Computed values

According to PBEsol with a finer k-mesh on r2SCAN+rVV10 geometries, ferroelectric orthorhombic (Pca2_1) Hf0.5Zr0.5O2(001) sandwiched between CoAl(110) electrodes under short-circuit conditions (t_FE = 8 cation layers, ordered alloy, CoAl (CsCl type) strained to match the FE, single domain, abrupt electrode/FE interfaces, P = 0 for cubic fluorite) (remark: the same calculation in r2SCAN+rVV10 missed its lab check; the electrode is strained by up to 6.9%; sensitive to spin; includes any change in the interface's bonding) has a change in the electron barrier on polarization switching (pointing away from the electrode minus toward it) of -0.77 eV.
At the binary-encounter-Bethe (BEB) theory on Hartree-Fock orbitals with an ωB97M-V threshold level, gaseous AsCl3 (name: arsenic trichloride) (remark: not checked against measurements) shows a total electron-impact ionization cross section at 12 eV of 0.166 Å², a total electron-impact ionization cross section at 15 eV of 1.36 Å², a total electron-impact ionization cross section at 20 eV of 4.47 Å², a total electron-impact ionization cross section at 30 eV of 8.56 Å², a total electron-impact ionization cross section at 50 eV of 11.8 Å² and a total electron-impact ionization cross section at 70 eV of 12.3 Å².
According to r2SCAN+rVV10//rev-vdW-DF2, the reaction MoO(acac)2* → Mo(acac)2* + O* on Mo(321) (acac: acetylacetonate) (remark: the same calculation in rev-vdW-DF2 missed its lab check) has an activation barrier from the adsorbed reactant of 0.51 eV.
At the LAK on r2SCAN geometries level, an In atom (neighbours O at 2.08, 2.12, 2.12, 2.18 and 2.22 Å; nearest metal In at 3.21 Å; 4.5 Å from the defect) at an O vacancy (charge +1; the missing O was bonded to 3 In; nearest metals In at 2.1 Å, In at 2.1 Å, In at 2.5 Å, Zn at 2.9 Å and In at 3.3 Å) in amorphous In-Ga-Zn oxide (In:Ga:Zn = 4:2:3) (remark: a learned potential made the glass; it may ionize in a larger cell; this form is never the stable one in HSE06) shows a net s spin on the atom (in its PAW sphere) of 0.006 electrons, a net p spin on the atom (in its PAW sphere) of 0.000 electrons and a net d spin on the atom (in its PAW sphere) of 0.000 electrons.
At the PBE0-D3(BJ) level, gaseous SiMe3(vinyl) shows a dipole moment of 0.17 D, a HOMO energy of -7.61 eV, a theoretical HOMO-LUMO gap of 7.38 eV, a zero-point energy of 402.2 kJ/mol, a standard entropy at 298 K of 394 J/(mol K) and a harmonic wavenumber of the strongest infrared band of 856 cm-1.
At the RPBE level, Si on W's site paired with one W vacancy in W5Si3 in I4/mcm (remark: not checked against measurements) shows a binding energy (positive if they attract) (W vacancy and Si on W's site) of -0.47 eV.
At the r²SCAN level, an O atom (bonded to 2 In and 2 Zn; 3.26 Å from the defect) at interstitial H (charge +1; as a hydroxyl; nearest metals Zn at 2.4 Å, In at 2.5 Å, Zn at 2.8 Å, Zn at 2.9 Å and Ga at 3.2 Å) in underdense amorphous InGaZnO4 of density 4.75 g/cm³ (remark: not checked against measurements; a learned potential made the glass; includes a lasting rearrangement of the glass; without the cell's charged background, about 0.2 eV higher per unit of positive charge; with the core hole its sign may differ) shows an initial-state O 1s binding-energy shift (relative to its element's mean in the defect-free film) of 0.14 eV and an initial-state O 1s binding-energy shift (relative to the same atom without the defect) of 0.03 eV.
At the r2SCAN+rVV10 level, AlMe2Cl adsorbed on Ru(0001), with a full layer of H in fcc hollows (non-dissociative adsorption, θ = 0.99 nm⁻²) (remark: not checked against measurements) shows an adsorption energy (against half a free [AlMe2Cl]2 molecule) of 0.11 eV.